Computed values

With r2SCAN on HSE06 geometries, we obtain for cadmium incorporated on the silicon sublattice (Cd_Si) in 4H-carborundum in P6₃mc, No. 186 (4H polytype, charge -1, spin 1/2, on the hexagonal site of Si, about C1 symmetry, nucleus: C with 3 Si at 1.84 to 1.85 Å and 1 Cd at 2.22 Å, with the most spin) (remark: in a test radical the isotropic part was over 25% off the all-electron value) a carbon-13 contact hyperfine coupling of 67.8 MHz and an axial component b of the carbon-13 hyperfine tensor (A∥ = a + 2b) of 42.0 MHz. With PBEsol on HSE06 geometries, we obtain for Be on C's site in C in Fd-3m (charge +1, spin 3/2, about Td symmetry, nucleus: C with 4 C at 1.53 to 1.54 Å, 5.05 Å from the atom with the most spin, mean of 12 alike) a carbon-13 contact hyperfine coupling of 0.39 MHz, an axial component b of the carbon-13 hyperfine tensor (A∥ = a + 2b) of 0.50 MHz and a spin density integrated over the atom's Voronoi cell of 0.011 electrons.